First-principles data

According to r2SCAN+rVV10//rev-vdW-DF2, the reaction CH3CH2C(O)CHCCHC* + O* → CH3CH2C(O)CHCCC* + OH* on the Ir(211) surface (remark: not checked against measurements) has a ΔrE for separately adsorbed species of 0.51 eV.
According to optB88-vdW//rev-vdW-DF2, SiH4* → SiH3* + H* on Mo(110) already carrying 3.6 × 10¹⁴ Br adatoms/cm² (simulation cell of 1.12 nm² in the surface plane) (remark: not checked against measurements; an adsorbed state may be short-lived; it may split as it lands) has a ΔrE for separately adsorbed species of -0.48 eV.
At the r2SCAN+rVV10 level, the reaction SiMe2(tBu)(NMe2) → SiMe2(tBu)* + NMe2* (SiMe2(tBu)(NMe2) = (tert-butyl)(dimethylamino)dimethylsilane) on pristine Ru(0001) (lateral cell area: 1.01 nm²) (remark: not checked against measurements) shows a ΔEr for forming the adsorbed products from the non-interacting reactants, with the surface annealed of -2.34 eV.
According to HSE06-D3(BJ)//r2SCAN+rVV10, the reaction BuSH → SBu* + H* (by S-H scission, opening one of the surface's Si-O bonds; BuSH = butanethiol) on α-cristobalite SiO2(101) surface with a single-silanol density of 4.9 nm⁻² (lateral cell area: 1.63 nm²) (remark: not checked against measurements) has a final-state energy with products adsorbed, relative to reactants at infinite separation of 0.88 eV.